Computed values

Task: estimate the r2SCAN meta-GGA result for Mg2SSe2TeZn2 (Pmm2).
Answer: mass per unit volume 4.109 g/cm^3, mean distance to the closest neighbouring atom 2.474 angstrom, unit-cell edge length a 4.141 angstrom, b lattice parameter 8.296 angstrom, c-axis lattice parameter 5.846 angstrom and mean separation ⟨d⟩ between tellurium and its 4 closest neighbors 2.676 angstrom

Task: estimate the r2SCAN meta-GGA result for Cl4In2NaTl (P2/m).
Answer: mass per unit volume 4.106 g/cm^3, mean distance to the closest neighbouring atom 3.021 angstrom, unit-cell edge length a 7.640 angstrom, b lattice parameter 4.335 angstrom, c-axis lattice parameter 7.717 angstrom and conventional-cell β 108.7 °

Q: What does r2SCAN meta-GGA give for CN3Nb4 (Pmm2)?
A: The mass per unit volume is 8.032 g/cm^3, the mean distance to the closest neighbouring atom is 2.230 angstrom, the unit-cell edge length a is 2.864 angstrom, the b lattice parameter is 5.963 angstrom, the c-axis lattice parameter is 5.154 angstrom and the average distance from the Nb site to its 6 nearest neighbors is 2.238 angstrom.

Q: What does HSE06 hybrid DFT give for BrCaI2K (P1)?
A: The mass per unit volume is 3.179 g/cm^3, the mean distance to the closest neighbouring atom is 3.081 angstrom, the unit-cell edge length a is 7.947 angstrom, the b lattice parameter is 8.041 angstrom, the c-axis lattice parameter is 8.939 angstrom and the mean separation ⟨d⟩ between bromine and its 4 closest neighbors is 3.211 angstrom.